Within PBEsol, HfZr2SiO8 (space group P-4m2) (remark: doubtful) is found to have a hole conductivity effective mass (directional harmonic mean) of 1.343 m₀.

Within TPSS, CdO8W2Zn (space group P2) (remark: doubtful) is found to have a hole conductivity effective mass (directional harmonic mean) of 1.062 m₀.

GeSi2 (space group P-3m1) ((0001) plane strained biaxially by -2%) was studied in r2SCAN, where its hole conductivity effective mass (directional harmonic mean) equals 0.185 m₀, its total energy per atom referenced to zero strain equals 11.79 meV/atom and its average in-plane stress (σ_xx + σ_yy)/2 (tensile > 0) equals -4.650 GPa.

Within PBEsol, Ca3CdS3Se3Zn2 (space group P31m) (remark: doubtful) is found to have a hole conductivity effective mass (directional harmonic mean) of 0.342 m₀.

MgO6Sn2Zn (space group R3) was studied in PBEsol, where its hole conductivity effective mass (directional harmonic mean) equals 2.005 m₀.

CuGaC2O6 (space group R-3) was studied in revPBE (remark: doubtful), where its hole conductivity effective mass (directional harmonic mean) equals 4.787 m₀.

Within optB88-vdW, As2Mg4Se (space group P-6m2) is found to have a hole conductivity effective mass (directional harmonic mean) of 0.430 m₀.

Within PBE, BiO6Sr2Ta (space group Pmm2) (remark: doubtful) is found to have a hole conductivity effective mass (directional harmonic mean) of 1.179 m₀.